DFT results

crystal, space group, case, method, mean separation ⟨d⟩ between titanium and its 6 closest neighbors [Å]
Mg2TiGeO6, Amm2, "m/n superlattice, m = 2, n = 2", HSE06 hybrid DFT, 1.954